SevenNet-0 (machine-learned potential) gives the alpha-quartz silicon(IV) oxide (0001) surface (space group P3₂21, No. 154) (film thickness 7.4 Å) a surface energy σ of 2.21 J/m2. Experimentally, SiO2 (quartz, P3121) has a mean surface energy of 0.78 J/m² (powder). PBE predicts that the (11-20) surface of delafossite LaCuO2 (space group R-3m) (3.8 Å film) (remark: doubtful: it includes the strain energy of another functional's geometry) has a surface energy σ of 0.60 J/m2. PBE predicts that the Ta₂NbC₃ (001) surface (space group Immm, No. 71) (film thickness 9.5 Å) has a surface energy σ of 3.32 J/m2. vdW-DF-cx gives the (110) surface of vacancy-ordered double perovskite Cs2SnCl6 (space group Fm-3m) (14.6 Å film) (remark: doubtful: it includes the strain energy of another functional's geometry) a surface energy σ of 0.23 J/m2. SevenNet-0 (machine-learned potential) gives the (100) surface of Ni2GaBi (space group Pmn21) (6.1 Å film) a surface energy σ of 0.94 J/m2. PBEsol gives the (10-10) surface of WN (space group P63mc) (10.0 Å film) (remark: doubtful: the cells may differ in a second way, such as a distortion that only some of them made, so their differences needn't come from the stated change) a surface energy σ of 1.38 J/m2. CHGNet 0.3.0 (machine-learned potential) gives the fcc nickel (001) surface (film thickness 10.4 Å) a surface energy σ of 1.95 J/m2. Experimentally, Ni (Fm-3m) has a mean surface energy of 1.94 J/m² (at melting point, in vacuum, zero creep). PBEsol gives the CrB-type nickel monoboride (001) surface (film thickness 8.9 Å) a surface energy σ of 2.82 J/m2. PBEsol predicts that the CoCu₃ (001) surface (space group Cmcm, No. 63) (film thickness 3.5 Å) has a surface energy σ of 2.10 J/m2. PET-OMat-S (machine-learned potential) predicts that the (0001) surface of Re3Ni (space group P63/mmc) (4.4 Å film) has a surface energy σ of 2.73 J/m2. PET-OMAD-S (machine-learned potential) predicts that the ordered Ga₀.₆Al₀.₄As₀.₂Sb₀.₈ (010) surface (space group Cm, No. 8) (film thickness 8.6 Å) has a surface energy σ of 0.55 J/m2. r2SCAN predicts that the yttrium orthoniobate (100) surface (space group P2₁, No. 4) (film thickness 10.2 Å) has a surface energy σ of 1.10 J/m2.